DFT results

Crystal	System	Functional	d_min(O_ads-Al_surf) [angstrom]
isopropyl alcohol (IPA) on a clean Al(111) surface	molecular adsorbate, areal density 0.91 nm⁻²	rev-vdW-DF2	2.04